Formula & Symmetry & Theory & Remark & Electron effective mass [m_e] \\
\hline
Ag2HgGeS2Te2 & C2 & mBJ & - & 0.14 \\
CaCl4Pb & P4/mmm & optB88-vdW & - & 0.44 \\
BaCF & C2/m & BEEF-vdW & - & 0.97 \\
As2HgNa2Rb2 & R-3m & DFT (LDA) & - & 0.23 \\
As2Se4Sn & R-3m & DFT-HSE06 & - & 0.15 \\
Ru3As7P5 & P1 & mBEEF & - & 0.42 \\
Ga2SeTe2 & Cc & DFT-PBEsol & - & 0.23 \\
Bi2S3Sn2Te2 & Cm & N12 & - & 0.34 \\
LiRhSe2 & R-3m & DFT-r2SCAN & doubtful & 0.61 \\
H6K2Zr & P-62m & DFT-PBEsol & - & 1.54 \\
BaCu2S3SeSi & P1 & DFT-PBEsol & - & 0.46 \\
Se2TeZn3 & Imm2 & DFT-PBEsol & - & 0.09 \\
Nb2S5 & C2/c & vdW-DF3-opt2 & - & 0.22 \\
Cd3MgSTe3 & P3m1 & DFT-PBEsol & - & 0.11 \\
AgCsF6Hf & P312 & DFT-PBEsol & - & 0.68 \\
CsLi2RbS4Sn2 & Cm & DFT-HSE06 & doubtful: it relaxed to a cell whose proportions differ from the given one's by over 8% & 0.34 \\